First-principles data

With r2SCAN+rVV10, we obtain for the reaction Hf(NMe2)4 → Hf(NMe2)3* + NMe2* (dissociative adsorption) on bare β-Ga2O3(010) surface (1.37 nm² cell) (remark: not checked against measurements) an adsorption energy before reaction (negative if bound) of -5.11 eV, a product energy referenced to the separated reactants of -6.59 eV and an energy change from the separated reactants to the product, at the best site located of -6.78 eV.
With HSE06-D3(BJ)//r2SCAN+rVV10, we obtain for the reaction SiH2Cl2(g) → SiHCl2* + H* (dissociative adsorption) at the two atoms of one dimer (bare Si and bare Si) on clean Si(001)-2x1, one As in the nearest non-bonded like site of the top layer (2.36 nm² cell) (remark: not checked against measurements) an adsorption energy before reaction (negative if bound) of -0.52 eV and a product energy referenced to the separated reactants of -2.57 eV.
Calculations on the etch step (*N)2(*NH)SiCl + HF(g) → (*N)2SiClF···*NH2 (HF adding across the Si-N back bond (to *NH)) on β-Si3N4(0001) with 6.0 NH2 and 6.0 NH per nm² (1.50 nm² cell) with HSE06-D3(BJ)//r2SCAN+rVV10 with a CCSD(T) cluster correction (remark: not checked against measurements) yield a reactant adsorption energy (negative if bound) of -0.69 eV and a relative energy of the product (separated reactants = 0) of 0.39 eV.
Calculations on the etch step *AlF + HF(g) → *AlF-F + H (on 1 N) (HF splitting its H-F bond) on AlN(0001), with three F for every four top Al atoms (at a site with one N that starts bonded to Al at 1.91, Al at 1.91, Al at 1.91 and Al at 1.91 Å, 1.00 nm² cell) with RPBE//r2SCAN+rVV10 (remark: not checked against measurements; the polar slab has an unscreened field) yield a reactant adsorption energy (negative if bound) of -0.84 eV and a relative energy of the product (separated reactants = 0) of -0.28 eV.
With ωB97M-V//r2SCAN+rVV10, we obtain for the reaction O-H* + HfCl4 → O-HfCl3* + HCl (first ligand exchange) on 4H-SiC(0001), with one OH on each top Si atom (0.98 nm² cell) (remark: not checked against measurements; on the hexagonally stacked one of this polytype's two terraces) an adsorption energy before reaction (negative if bound) of -1.27 eV, a reaction energy ΔE, separated reactants → separated products of -1.21 eV, a reaction energy from separated reactants to adsorbed products, before desorption of -1.58 eV and a product desorption energy of 0.37 eV.
With RPBE//r2SCAN+rVV10, we obtain for the reaction SiH4(g) + Cl* → H* + SiH3Cl(g) (exchange with a surface group; the two bonds swap partners) at a surface Si atom on Cl-terminated Si(001)-(2×1) under +3.0% in-plane strain (2.51 nm² cell) (remark: not checked against measurements) an adsorption energy before reaction (negative if bound) of 0.08 eV, a reaction energy ΔE, separated reactants → separated products of -0.14 eV, a reaction energy from separated reactants to adsorbed products, before desorption of 0.65 eV and a product desorption energy of -0.79 eV.
Calculations on the reaction O-H* + WF6 → O-WF5* + HF (first ligand exchange) on amorphous SiO2 surface with 4.1 OH groups per square nanometer (1.45 nm² cell) with RPBE//r2SCAN+rVV10 (remark: not checked against measurements; one patch of a glass that a learned potential made) yield a reactant adsorption energy (negative if bound) of 0.22 eV, an overall reaction energy ΔE (isolated reactants → isolated products) of 0.50 eV, a ΔE from infinitely separated reactants to infinitely separated products for the best of the sites tested of 0.22 eV, a reaction energy from isolated reactants to adsorbed products (before desorption) of 0.26 eV and a gaseous product desorption energy of 0.24 eV.
Calculations on the etch step *HfBr2 + HBr(g) → *HfBr2-Br + H (on 1 O) (HBr splitting its H-Br bond; once the site has reacted with 2 HBr) on m-HfO2(001), clean surface (1.06 nm² cell) with ωB97M-V//r2SCAN+rVV10 (remark: not checked against measurements; the surface is metastable, as it has a lower form) yield an adsorption energy before reaction (negative if bound) of -0.30 eV.
Calculations on the reaction GeH4(g) → GeH3* + H* (dissociative adsorption) at the two atoms of one dimer (bare Si and bare Si) on clean Si0.5Ge0.5(001)-(2×1), coherently strained to the Si lattice constant (−2.0%) (2.36 nm² cell) with RPBE//r2SCAN+rVV10 (remark: not checked against measurements; one random arrangement of the alloy) yield an adsorption energy before reaction (negative if bound) of 0.10 eV and a product energy referenced to the separated reactants of -1.66 eV.
Calculations on the reaction Si2H6(g) → Si2H5* + H* (dissociative adsorption) at the two atoms of one dimer (bare Ge and bare Ge) on otherwise H-covered Ge(001)-2×1 (2.56 nm² cell) with HSE06-D3(BJ)//r2SCAN+rVV10 with a ωB97M-V cluster correction (remark: not checked against measurements) yield an adsorption energy before reaction (negative if bound) of -0.62 eV and a product energy referenced to the separated reactants of -1.91 eV.